crystal & space group & case & theory & Sb IS vs. InSb [mm/s] & Sb quadrupole coupling constant [mm/s] & zz component of the Sb electric-field-gradient tensor in its principal axis system [×10²¹ V/m²] & (V$_{xx}$ − V$_{yy}$)/V$_{zz}$ at the Sb site \\
\hline
RhSnSb & P21/c & 121Sb Mössbauer spectrum & r²SCAN & -0.33 & -7.67 & 17.5 & 0.84 \\
AgSbS$_2$ & P2/c, monoclinic & 121Sb Mössbauer spectrum & r²SCAN & -5.13 & 9.81 & -22.4 & 0.63 \\